First-principles data

ZnAl4Sb4S in R3m, +3.38% shear strain between [0001] and [1-100] by GGA-PBEsol (remark: without LO-TO splitting) => highest zone-center phonon 429 cm⁻¹
Cu2InAlSe4 in No. 82 by GGA-PBEsol (remark: without LO-TO splitting) => highest zone-center phonon 338 cm⁻¹
VTiCN in No. 160, under 7.5 GPa by r²SCAN (remark: without LO-TO splitting) => highest zone-center phonon 738 cm⁻¹
Sn5S3Se2 in No. 166, fixed Pb5S3Se2 cell by GGA-PBEsol (remark: without LO-TO splitting) => highest zone-center phonon 202 cm⁻¹
Sr4La2AlInO2 in I4/mmm, on the lattice of Ca4La2AlInO2 by MACE-MPA-0 (machine-learned potential) (remark: without LO-TO splitting) => highest zone-center phonon 374 cm⁻¹
Ca3GeF2 in Cmcm, on the lattice of Ca3SnF2 by PBE0 (remark: without LO-TO splitting) => highest zone-center phonon 394 cm⁻¹
Al5N2As3 in No. 160 by r²SCAN (remark: without LO-TO splitting) => highest zone-center phonon 697 cm⁻¹
W2Ru3Ir3 in Amm2 by GGA-PBEsol (remark: without LO-TO splitting) => highest zone-center phonon 252 cm⁻¹